Simulation summary

Compound & System & Method & Remark & Log10 of the uptake rate on TiN(100) over that on SiO2 (150 °C) & Log10 of the uptake rate on TiN(100) over that on SiO2 (250 °C) \\
\hline
bare TiN(100) versus amorphous SiO2 with 4.1 OH per nm² & initial uptake of bis(tert-butylimido)bis(dimethylamido)molybdenum after the inhibitor butanal (100 Pa; a layer with a one-molecule gap in each cell wherever it stays), precursor at 10 Pa & transition-state theory on optB88-vdW//r²SCAN+rVV10 (no better than guessing on published processes) & r2SCAN+rVV10 missed its lab check on sticking probabilities; first steps on ideal surfaces, not a film's selectivity; one patch of a glass that a learned potential made; the slab has a lower form; this approach missed its lab check on selectivity; uptake on SiO2 may be too high; uptake on TiN(100) is rough & -26.5 & -24.2 \\